DFT results

Crystal & System & Theory & Remark & Result \\
\hline
solid Ni(tmeda)(acac)2 & molecular crystal, space group Pc, 2 formula units per primitive cell & PBE0-D4//rev-vdW-DF2 & the same calculation in rev-vdW-DF2 missed its lab check on differences between like compounds & sublimation energy excluding zero-point and thermal contributions 104.8 kJ mol⁻¹; Δ_subH at 298 K (approximated by static Δ_subE − 2RT) 99.9 kJ mol⁻¹; static sublimation energy (D4 dispersion term only) 121.6 kJ mol⁻¹ \\
SiClI3* → SiI3* + Cl* on the Si-terminated CoSi2(111) surface & - & optB88-vdW//rev-vdW-DF2 & not checked against measurements & ΔE_rxn (species adsorbed separately) -0.82 eV \\